Calculated properties

We ran transition-state theory on rev-vdW-DF2//r2SCAN+rVV10 on the reaction OH* + BuSH → SBu* + H2O (BuSH = butanethiol) on O-terminated TiN(111) with 1 ML O on the sites of the next N layer and H on 1/3 of the O atoms (0.93 nm² cell, gas at 10 Pa) (remark: not checked against measurements) and found that its 250 °C desorption rate constant of the gaseous product, as log10(k/s⁻¹) is 12.9. When the reaction O-H* + GeH4 → O-GeH3* + H2 on amorphous SiO2 with 4.1 OH per nm² (1.45 nm² cell, gas at 10 Pa) is calculated with transition-state theory on ωB97M-V//r2SCAN+rVV10 (remark: not checked against measurements; one patch of a glass that a learned potential made; the slab has a lower form), the 250 °C desorption rate constant of the gaseous product, as log10(k/s⁻¹) is 12.9. When the reaction [C2H5S2]* + MoO2Cl2 → Cl* + [C2H5S2]MoO2Cl at a full inhibitor layer of 1,2-ethanedithiol (bound by ethanedithiol + OH* → C2H5S2* + H2O; 2.7 per nm²), less one molecule per cell, on amorphous Al2O3 film surface with an areal OH density of 7.2/nm² (1.11 nm² cell, gas at 10 Pa) is calculated with transition-state theory on r2SCAN+rVV10 (remark: not checked against measurements; one patch of a glass that a learned potential made; the slab has a lower form; with estimated vibrations), the 400 °C desorption rate constant of the gaseous product, as log10(k/s⁻¹) is 12.6 and the log10 γ (γ = reaction probability per collision) at 400 °C is -1.2. When the reaction MoO2Cl* + H2 → MoHO2* + HCl on amorphous Ta2O5 at 4.7 OH per nm² with surface O-MoO2Cl* formed via O-H* + MoO2Cl2 → O-MoO2Cl* + HCl (1.27 nm² cell, gas at 10 Pa) is calculated with transition-state theory on r2SCAN+rVV10 (remark: not checked against measurements; one patch of a glass that a learned potential made; the precursor's own reaction is doubtful; the reference surface relaxed to a lower form; the slab has a lower form), the 250 °C desorption rate constant of the gaseous product, as log10(k/s⁻¹) is 11.7 and the log10 γ (γ = reaction probability per collision) at 250 °C is -15.6.